Compound & Symmetry & Case & Theory & Remark & Result \\
\hline
w-AlN & - & N vacancy next to Al-site Zn (VN–ZnAl), charge -1, spin 1/2, about Cs symmetry, nucleus: Al with 3 N at 1.88 to 1.91 Å, with the most spin & DFT-HSE06 & the sign means little, as η is near 1 & ²⁷Al quadrupolar coupling constant 5.54 MHz; electric field gradient asymmetry parameter 0.90 \\
corundum (Al$_{2}$O$_{3}$) & - & Al-site Zr next to Al-site Si (ZrAl–SiAl), charge +1, spin 1/2, about C1 symmetry, nucleus: Al with 6 O at 1.84 to 1.98 Å, 3.57 Å from the atom with the most spin & PBEsol on HSE06 geometries & this charge is never the stable one; the sign means little, as η is near 1 & ²⁷Al quadrupolar coupling constant -2.50 MHz \\
anatase (TiO$_{2}$) & - & O-site N next to Ti-site Al (NO–AlTi), charge +1, spin 1/2, about Cs symmetry, nucleus: Al with 4 O at 1.77 to 1.89 Å and 1 N at 1.88 Å, part of the defect, 1.88 Å from the atom with the most spin & DFT-HSE06 & - & ²⁷Al quadrupolar coupling constant -8.05 MHz; electric field gradient asymmetry parameter 0.06; net spin within the atom's Voronoi cell -0.002 electrons; site-projected net spin of s character (PAW sphere) -0.003 electrons; spin-up minus spin-down p occupation in the atom's PAW sphere -0.003 electrons; d-projected spin magnetization within the atom's PAW sphere 0.001 electrons \\
h-BN & - & B antisite on the N site next to B-site Al (BN–AlB), at the measured lattice, charge -1, spin 1/2, about Cs symmetry, nucleus: Al with 3 N at 1.77 to 2.05 Å and 1 B at 1.91 Å, part of the defect, 1.91 Å from the atom with the most spin & DD-PBE0 on HSE06 geometries & - & ²⁷Al quadrupolar coupling constant 20.0 MHz; net spin within the atom's Voronoi cell 0.122 electrons \\
ordered Hf$_{0.5}$Zr$_{0.5}$O$_{2}$ & Pc & Hf-site La next to Zr-site Al (LaHf–AlZr), polar orthorhombic phase, Hf and Zr in alternate (001) planes, charge -1, spin 1/2, about C1 symmetry, nucleus: Al with 5 O at 1.84 to 1.99 Å, part of the defect, 1.88 Å from the atom with the most spin & DD-PBE0 on HSE06 geometries & this charge is never the stable one & ²⁷Al quadrupolar coupling constant 3.76 MHz; net spin within the atom's Voronoi cell -0.005 electrons \\